First-principles data

AlSb (F-43m), interstitial Fe (Fe_i), charge state +1, 3 unpaired electrons, free-carrier scattering neglected, defect concentration 1 × 10²⁰ cm⁻³ by PBEsol (partly with r²SCAN force constants) + T-matrix and Boltzmann transport (remark: the same calculation in r2SCAN missed its lab check on dopants that give free carriers; the defect's scattering is probably a little low; leaves out scattering by the defect's spin or reorientation; sensitive to a small gap between the defect's levels) -> average phonon-defect scattering rate at 0.5 THz due to force-constant changes only 0.10 ns⁻¹, average phonon-defect scattering rate at 1 THz due to force-constant changes only 3.4 ns⁻¹, average phonon-defect scattering rate at 1.5 THz due to force-constant changes only 48 ns⁻¹, average phonon-defect scattering rate at 2 THz due to force-constant changes only 32 ns⁻¹, average phonon-defect scattering rate at 3 THz due to force-constant changes only 15 ns⁻¹
bixbyite In2O3 (Ia-3), Y on In's site, C2-symmetric In site, charge +2, no free-carrier scattering, 1e20 defects/cm³ by r²SCAN + T-matrix and Boltzmann transport (remark: this method missed its lab check on dopants that give free carriers; the defect's scattering is probably a little low) -> average phonon-defect scattering rate at 0.5 THz due to force-constant changes only 0.10 ns⁻¹, average phonon-defect scattering rate at 1 THz due to force-constant changes only 1.6 ns⁻¹, average phonon-defect scattering rate at 1.5 THz due to force-constant changes only 8.7 ns⁻¹, average phonon-defect scattering rate at 2 THz due to force-constant changes only 32 ns⁻¹, average phonon-defect scattering rate at 3 THz due to force-constant changes only 78 ns⁻¹, average phonon-defect scattering rate at 4 THz due to force-constant changes only 79 ns⁻¹
ZnInGaO4 (R3m), interstitial H (H_i), ordered model, q = +1, n_def = 1×10²⁰ cm⁻³, without phonon-carrier scattering by r²SCAN + T-matrix and Boltzmann transport (remark: this method missed its lab check on dopants that give free carriers; the defect's scattering is probably a little low; the real, disordered material conducts heat much less well; rough, as an atom is too loosely held to be harmonic) -> average phonon-defect scattering rate at 1.5 THz due to force-constant changes only 13 ns⁻¹
baddeleyite-type HfO2, interstitial As (As_i), charge +3, defect conc. 1E20 cm-3, w/o free-carrier scattering by r²SCAN + T-matrix and Boltzmann transport (remark: this method missed its lab check on dopants that give free carriers; the defect's scattering is probably a little low; the host's anharmonic force constants fit less well than usual) -> average phonon-defect scattering rate at 1.5 THz due to force-constant changes only 7.2 ns⁻¹, average phonon-defect scattering rate at 2 THz due to force-constant changes only 28 ns⁻¹, average phonon-defect scattering rate at 3 THz due to force-constant changes only 120 ns⁻¹, average phonon-defect scattering rate at 4 THz due to force-constant changes only 150 ns⁻¹, average phonon-defect scattering rate at 6 THz due to force-constant changes only 170 ns⁻¹, average phonon-defect scattering rate at 8 THz due to force-constant changes only 200 ns⁻¹
wurtzite AlN (P63mc), Cr on Al's site, charge -1, 4 unpaired electrons, no free-carrier scattering, 1e20 defects/cm³ by PBEsol (partly with r²SCAN force constants) + T-matrix and Boltzmann transport (remark: the same calculation in r2SCAN missed its lab check on dopants that give free carriers; the defect's scattering is probably a little low; leaves out scattering by the defect's spin or reorientation; sensitive to a small gap between the defect's levels) -> average phonon-defect scattering rate at 2 THz due to force-constant changes only 3.2 ns⁻¹, average phonon-defect scattering rate at 3 THz due to force-constant changes only 38 ns⁻¹, average phonon-defect scattering rate at 4 THz due to force-constant changes only 310 ns⁻¹, average phonon-defect scattering rate at 6 THz due to force-constant changes only 110 ns⁻¹, average phonon-defect scattering rate at 8 THz due to force-constant changes only 93 ns⁻¹, average phonon-defect scattering rate at 12 THz due to force-constant changes only 89 ns⁻¹
beta-Ga2O3, interstitial C (C_i), charge +4, defect conc. 1E20 cm-3, w/o free-carrier scattering by r²SCAN + T-matrix and Boltzmann transport (remark: this method missed its lab check on dopants that give free carriers; the defect's scattering is probably a little low) -> average phonon-defect scattering rate at 1.5 THz due to force-constant changes only 110 ns⁻¹, average phonon-defect scattering rate at 2 THz due to force-constant changes only 110 ns⁻¹, average phonon-defect scattering rate at 3 THz due to force-constant changes only 260 ns⁻¹, average phonon-defect scattering rate at 4 THz due to force-constant changes only 200 ns⁻¹, average phonon-defect scattering rate at 6 THz due to force-constant changes only 220 ns⁻¹
β-SiC, Re-for-Si substitution (Re_Si), charge state +1, 2 unpaired electrons, free-carrier scattering neglected, defect concentration 1 × 10²⁰ cm⁻³ by r²SCAN + T-matrix and Boltzmann transport (remark: this method missed its lab check on dopants that give free carriers; the defect's scattering is probably a little low; leaves out scattering by the defect's spin or reorientation) -> average phonon-defect scattering rate at 2 THz due to force-constant changes only 0.067 ns⁻¹, average phonon-defect scattering rate at 3 THz due to force-constant changes only 0.36 ns⁻¹, average phonon-defect scattering rate at 4 THz due to force-constant changes only 1.2 ns⁻¹, average phonon-defect scattering rate at 6 THz due to force-constant changes only 8.3 ns⁻¹, average phonon-defect scattering rate at 8 THz due to force-constant changes only 70 ns⁻¹, average phonon-defect scattering rate at 12 THz due to force-constant changes only 40 ns⁻¹